Computed values

K₂PtCl₄(111) [P4/mmm]/AgScO₂(011̄2) [R3̄m]
functional: r²SCAN+rVV10
work of separation W_sep: 0.49 J m⁻²
closest atomic contact across the interface: 2.70 Å
interfacial dipole energy: -0.04 eV

Hf/Cd₂SeTe(110) metal-semiconductor junction
functional: DFT-r2SCAN
specific interface energy γi: -0.02 J m⁻²

Cu3Se2 on SiGe(001)
functional: DFT-r2SCAN
specific interface energy γi: 0.44 J m⁻²

Fm-3m Rh(110) on F-43m BAs(110)
functional: r²SCAN+rVV10
closest atomic contact across the interface: 2.06 Å
interfacial dipole energy: -0.64 eV

InGaAs₂(112) [P4̄m2] [zincblende (110)]/CuBr(110) [F4̄3m]
functional: r²SCAN+rVV10 with dielectric-dependent hybrid r²SCAN band edges
remark: not checked against measurements
band offset VBM(InGaAs₂) − VBM(CuBr): 0.91 eV
band offset CBM(InGaAs₂) − CBM(CuBr): -1.18 eV

BaPd(010) [Cmcm]/BaSnO₃(100) [Pm3̄m]
functional: r²SCAN+rVV10
remark: this method failed a lab check: work of separation
work of separation W_sep: 2.08 J m⁻²

VIr₃/H-terminated diamond(110) metal-semiconductor junction
functional: DFT-r2SCAN
specific interface energy γi: 1.75 J m⁻²

NdHg(110) [Pm3̄m]/BaCu₂Se₂(001) [Pnma]
functional: r²SCAN+rVV10
remark: this method failed a lab check: work of separation
work of separation W_sep: 2.20 J m⁻²

Y₅Sn₃/ZnO(0001) metal-semiconductor junction
functional: DFT-r2SCAN
specific interface energy γi: -3.32 J m⁻²

RbAgO(101) [I4/mmm]/Nb₂O₅(100) [C2/c]
functional: r²SCAN+rVV10 with HSE06 band edges
band offset VBM(RbAgO) − VBM(Nb₂O₅): 3.18 eV
band offset CBM(RbAgO) − CBM(Nb₂O₅): 1.96 eV

BN(0001) [P6₃/mmc]/YF₃(010) [Pnma]
functional: r²SCAN+rVV10 with HSE06 band edges
band offset VBM(BN) − VBM(YF₃): 3.90 eV
band offset CBM(BN) − CBM(YF₃): -0.90 eV

Pm-3m PrHg(110) on F-43m GaAs(110)
functional: r²SCAN+rVV10
closest atomic contact across the interface: 2.98 Å
interfacial dipole energy: -1.19 eV

Hf(101̄0) [P6₃/mmc]/PtAl(100) [P2₁3]
functional: r²SCAN+rVV10
work of separation W_sep: 3.52 J m⁻²
closest atomic contact across the interface: 2.58 Å
Φ(Hf) − Φ(PtAl): -0.61 eV

Cmcm YGe(111) on Pnma Sb2S3(100)
functional: r²SCAN+rVV10
closest atomic contact across the interface: 2.27 Å
interfacial dipole energy: -0.70 eV

TiPtSn(110) [F4̄3m]/Ca₂Nb₂O₇(110) [Fd3̄m]
functional: r²SCAN+rVV10
work of separation W_sep: 0.86 J m⁻²
closest atomic contact across the interface: 1.86 Å
interfacial dipole energy: 1.02 eV

W(110) bonded to CoO-terminated delafossite-type PtCoO₂(011̄1)
functional: r²SCAN+rVV10
remark: this method failed its lab check
work of separation W_sep: 3.97 J m⁻²
interfacial work of adhesion (bounded above by 2γ of the metal): 3.97 J m⁻²
contact angle: 89 degrees